DFT results

alpha-quartz SiO2 (P3221), interstitial O, charge -1, spin 1/2, about C1 symmetry, nucleus: O with 2 Si at 1.60 Å, 2.73 Å from the atom with the most spin
functional: HSE06
¹⁷O HFC principal value Aii (lowest in magnitude): -4.92 MHz
¹⁷O A-tensor eigenvalue of intermediate magnitude: -4.97 MHz
¹⁷O principal hyperfine coupling constant (largest in magnitude): -10.2 MHz
core correction A1c to the ¹⁷O Fermi-contact hyperfine coupling: 1.11 MHz